Formula; Symmetry; Method; Result
BiS2; C2/m; PBE+D3(BJ); "shortest distance from S to its first shell of neighbours 2.053 Å; longest distance from S to its first shell of neighbours 2.827 Å"
Hf3SnO8; Pm-3m; MACE-MPA-0 (machine-learned potential); volume 11.0 Å³/atom